Simulation summary

Calculations on the (010) surface of Na2AgIn3S6 [C2/m] (5.7 Å film) with PET-OMAD-S+D3(BJ) (machine-learned potential) yield a surface energy of 0.92 J/m².
Calculations on a neutral As-on-Mn antisite defect in AsKMn [P4/nmm, no. 129] (24-atom cell, chemical potentials of the pure elements) with DFT-PBE (remark: doubtful: it includes the strain energy of another functional's geometry) yield a defect formation energy of 1.89 eV.
With DFT (LDA), we obtain for CdMgO4Zn2 [Pm, no. 6] a mean distance from Cd to its 4 nearest neighbours of 2.150 Å.
Calculations on LaYTaNbO8 [P2] with DFT-PBE (remark: doubtful: it includes the strain energy of another functional's geometry) yield an energy of formation of -3.22 eV per atom.
Calculations on a nanosheet of GeS2Se2Ti with DFT-PBEsol yield a lattice constant a of 3.537 Å, a mean distance to the nearest neighbour of 2.412 Å, a height between the outermost atoms of 2.970 Å, a mean distance from Ti to its 6 nearest neighbours of 2.484 Å and a mean distance from Ge to its 6 nearest neighbours of 2.504 Å.
With DFT-PBEsol, we obtain for the (11-20) surface of MgHgZn3S5 [R3m] (7.8 Å film) an electron affinity of 4.03 eV.
With rSCAN, we obtain for a Föppl-structure lithium peroxide(11-20) slab (film thickness 7.9 Å) an electron affinity of 2.54 eV.
Calculations on Hf2MoPb2Zr [Immm, no. 71] with DFT-PBE yield a calculated band gap of 0.00 eV.